Simulation summary

amorphous InGaZnO4, Ga atom (bonded to 4 O; 3.11 Å from the defect) at interstitial H (charge +1; as a hydroxyl; nearest metals In at 2.6 Å, Ga at 2.7 Å, Zn at 2.7 Å, Zn at 2.8 Å and Ga at 3.0 Å)
functional: r2SCAN
remark: not checked against measurements; a learned potential made the glass; without the cell's charged background, about 0.2 eV higher per unit of positive charge; with the core hole its sign may differ
Ga 1s binding energy shift in the initial-state approximation, relative to the Ga mean in the pristine film: 0.00 eV
initial-state Ga 1s core-level binding energy shift relative to the same atom in the defect-free structure: 0.15 eV

amorphous oxide with a metal composition of In:Ga:Zn = 1:3:2, Ga atom (bonded to 4 O; 3.32 Å from the defect) at an O vacancy holding two H (charge +2; as one H on metal and a hydroxyl; the missing O was bonded to 2 Ga and 1 Zn; nearest metals Ga at 1.9 Å, Ga at 2.0 Å, Zn at 2.9 Å, Ga at 3.3 Å and Ga at 3.3 Å)
functional: r2SCAN
remark: not checked against measurements; a learned potential made the glass; without the cell's charged background, about 0.2 eV higher per unit of positive charge; with the core hole its sign may differ
Ga 1s binding energy shift in the initial-state approximation, relative to the Ga mean in the pristine film: -0.01 eV
initial-state Ga 1s core-level binding energy shift relative to the same atom in the defect-free structure: 0.05 eV

a-Ga-Zn-O (cation ratio Ga:Zn = 5:1), Ga atom (with a share of the trapped electrons; neighbours O at 1.97, 1.98, 1.99 and 2.05 Å; nearest metal Ga at 2.64 Å; 1.64 Å from the defect) at an O vacancy (charge 0; the missing O was bonded to 3 Ga; nearest metals Ga at 1.6 Å, Ga at 1.6 Å, Ga at 2.3 Å, Ga at 3.3 Å and Ga at 3.7 Å)
functional: r2SCAN
remark: not checked against measurements; a learned potential made the glass; with the core hole its sign may differ
Ga 1s binding energy shift in the initial-state approximation, relative to the Ga mean in the pristine film: 0.41 eV
initial-state Ga 1s core-level binding energy shift relative to the same atom in the defect-free structure: 0.24 eV

amorphous Ga2O3, Ga atom (bonded to 4 O; 2.63 Å from the defect) at an O vacancy holding two H (charge +2; as one H on metal and a hydroxyl; the missing O was bonded to 3 Ga; nearest metals Ga at 1.8 Å, Ga at 1.9 Å, Ga at 2.2 Å, Ga at 2.8 Å and Ga at 2.9 Å)
functional: r2SCAN
remark: not checked against measurements; a learned potential made the glass; without the cell's charged background, about 0.2 eV higher per unit of positive charge; with the core hole its sign may differ
Ga 1s binding energy shift in the initial-state approximation, relative to the Ga mean in the pristine film: 0.58 eV
initial-state Ga 1s core-level binding energy shift relative to the same atom in the defect-free structure: 0.23 eV